* CmIr3P (I4mm): r2SCAN heat of formation -0.81 eV atom⁻¹
* RbBiIF3 (C2/m): r2SCAN shifted to the HSE06 gap long-wavelength limit of the optical refractive index n∞ 1.90, optical permittivity ε_opt 3.60, n at 589 nm 1.97, long-wavelength birefringence 0.097, birefringence at 589 nm 0.128, Abbe number 17
* RbLiO (Pnma): r2SCAN abs(CQ) for Li 0.531 MHz, Li NQR frequency ν_NQR (highest line) 0.277 MHz, EFG Vzz (O) 3.24 ×10²¹ V/m², oxygen electric field gradient (EFG) asymmetry parameter 0.05, abs(CQ) for O 2.01 MHz, O NQR frequency ν_NQR (highest line) 0.602 MHz
* SrAuGa (P-6m2): r2SCAN N_4d(EF) of Sr in states/(eV·Sr atom) 0.36, N_5d(EF) of Au in states/(eV·Au atom) 0.094, N_4s(EF) of Ga in states/(eV·Ga atom) 0.046, N_4p(EF) of Ga in states/(eV·Ga atom) 0.94
* ZrCrAs (P-62m): r2SCAN worst-axis resistivity scaling figure of merit ρ0 × λ 50.7 ×10⁻¹⁶ Ω m², spin polarization of the current -20 %
* ScRh2IrB (P4/mmm): r2SCAN bulk modulus K 228 GPa
* RuIrF6 (P312): r2SCAN magnetization M 0.00 Bohr magnetons per atom
* Sc3Ru (Immm): r2SCAN N_3d(EF) of Sc in states/(eV·Sc atom) 0.86, N_4d(EF) of Ru in states/(eV·Ru atom) 0.18